First-principles data

At the r²SCAN level, Zn replacing Al at the coincident-site interface formed by Al-terminated θ-CuAl2(001) and TiN(001) (one solute atom per 0.72 nm², with TiN strained 0.3% and 0.3% to fit a 1:4 surface-cell match at 0° rotation) (remark: not checked against measurements; an idealized interface, with no sites tried inside the TiN) shows a free-surface segregation energy from a substitutional site in bulk CuAl2 (negative if bound) (solute on the CuAl2 fracture surface) of -0.26 eV.